Computed values

At the r2SCAN+rVV10 level, Ag2Zn(CO3)2 (space group #148) shows a bulk modulus B of 107 GPa. At the DFT (r2SCAN) level, GaNb3O9 (space group #26) shows an atomic volume of 12.1 Å³/atom. At the r2SCAN+rVV10 level, AgAsS (space group #62) shows a shear modulus of 10 GPa and a modulus of elasticity in tension of 28 GPa. At the DFT (r2SCAN) level, Zn2SnSiP4 (space group #82) shows an atomic volume of 20.7 Å³/atom. At the hybrid DFT (HSE06) level, Ga4SnC4 (space group #186) shows a computed direct band gap of 1.88 eV and a computed SOC-corrected band gap of 1.33 eV. According to DFT (r2SCAN), Fe2Pt (space group #139) has a shear modulus of 34 GPa and a modulus of elasticity in tension of 95 GPa. At the DFT (r2SCAN) level, Mn2GaAl (space group #47) shows a density of 6.12 g/cm^3, a decomposition energy ΔE_d (compound minus competing phases) of -2 meV atom⁻¹, an energy of cohesion of 3.51 eV atom⁻¹ and a N(E_F) of 0.33 per eV per atom. According to r2SCAN+rVV10, the (001) surface of Ac2SnTe (space group I41/amd) has an E_vac − E_F of 3.43 eV. At the r2SCAN+rVV10 level, CsKSnBi (space group #57) shows a density of 5.10 g/cm^3, a decomposition energy ΔE_d (compound minus competing phases) of 24 meV atom⁻¹, an energy of cohesion of 2.39 eV atom⁻¹ and a N(E_F) of 0.23 per eV per atom. At the DFT (r2SCAN) level, the Co2Ga3(11-20) surface (space group #164) shows an E_vac − E_F of 4.53 eV. At the DFT (r2SCAN) level, interstitial Zn in Ca2PdIn8 (space group P4/mmm) shows a voltage on addition of one Zn atom of -0.12 V, a lattice volume expansion due to a single zinc interstitial of 21.9 Å^3 and a change in the cell's net magnetic moment due to a single zinc interstitial of 0.00 μB. According to the study of adsorption in HSE06 (starting from r2SCAN+rVV10's structures), the Cd4TeSe3(010) surface (space group #25) has a HSE06 adsorption energy of CO of -0.21 eV. At the DFT (r2SCAN) level, AcHg2Sn (space group #225) shows a total magnetic moment per atom of 0.00 μB/atom. According to hybrid DFT (HSE06), a neutral O vacancy in K2(H3PO4)(SeO4) (space group Pc) (O-rich) has a formation energy E_f of 0.89 eV. According to DFT (r2SCAN), AgP (space group F-43m) has an atomic volume of 21.8 Å³/atom. According to DFT (r2SCAN), Ir8As23Se (space group #6) has an atomic volume of 19.4 Å³/atom.